Compound & Space group & Method & Remark & Magnetization M [μ_B/atom] \\
\hline
WSb$_2$O$_6$ & P2$_1$/c, No. 14 & DFT-r2SCAN & - & 0.00 \\
ordered TiGe$_{0.125}$Si$_{0.875}$ & Pm, No. 6 & DFT-r2SCAN & - & 0.00 \\
La2Sc5Zr3C2N8 & Cm & DFT-r2SCAN & - & 0.00 \\
Zr5TiN4 & Cm & DFT-r2SCAN & - & 0.00 \\
K2BeGeTe4 & I-42m & r2SCAN+rVV10 & - & 0.00 \\
TiNb$_2$O$_6$ & P4$_2$/mnm, No. 136 & r2SCAN+U & - & 0.00 \\
ordered Zr$_{0.75}$Ti$_{0.25}$C & C2/m, No. 12 & DFT-r2SCAN & - & 0.00 \\
IrS & P4$_2$/mmc, No. 131 & r2SCAN+rVV10 & - & 0.00 \\
Ti3Pd2C2 & R-3m & DFT-r2SCAN & - & 0.00 \\
double perovskite Ca$_2$GaNbO$_6$ & - & DFT-r2SCAN & - & 0.00 \\
Sm2WC2 & P42/mnm & DFT-r2SCAN & 4f moments left out & 0.00 \\
OsInGa$_2$ & P$\bar{4}$2$_1$m, No. 113 & r2SCAN+rVV10 & - & 0.00 \\
TbNiIn & P$\bar{6}$2m, No. 189 & DFT-r2SCAN & 4f moments left out & 0.00 \\
RbK2Tl2In2I7 & I4/mmm & DFT-HSE06 & - & 0.00 \\
Ba$_3$MoO$_6$ & P2$_1$/c, No. 14 & r2SCANh & - & 0.00 \\
CsBa20O20 & P1 & r2SCAN+rVV10 & the magnetic order is undecided & 0.02 \\
CoNiBeGe & F$\bar{4}$3m, No. 216 & DFT-r2SCAN & - & 0.33 \\
Na$_2$Pt$_8$P & Amm2, No. 38 & DFT-r2SCAN & - & 0.00 \\
La2TiO5 & Pnma & DFT-HSE06 & - & 0.00 \\
BaTb$_2$Ir$_6$ & P$\bar{3}$m1, No. 164 & DFT-r2SCAN & 4f moments left out & 0.00 \\
MnP-type MoAs & Pnma & r2SCAN+rVV10 & - & 0.00 \\
Ag20Bi3RuF32 & I-42m & DFT-r2SCAN & the magnetic order is undecided & 0.05 \\
CuGaAlO$_2$(PO$_4$) & Cc, No. 9 & DFT-HSE06 & - & 0.00 \\
MgNi2Bi & Fm-3m & DFT-r2SCAN & - & 0.00 \\